{"compound": "a-InGaZnO₄ at a low density of 5.53 g/cm³", "system": "O atom (bonded to 2 In and 1 Ga; to 3 In without the defect; 2.16 Å from the defect) at an O vacancy (charge +2; the missing O was bonded to 1 In, 1 Ga and 1 Zn; nearest metals Ga at 1.8 Å, Zn at 1.8 Å, In at 2.2 Å, Zn at 2.8 Å and Zn at 3.3 Å)", "method": "HSE06 on r2SCAN geometries", "remark": "such values missed their lab check; a learned potential made the glass", "quadrupole coupling C_Q of ¹⁷O [MHz]": 7.06}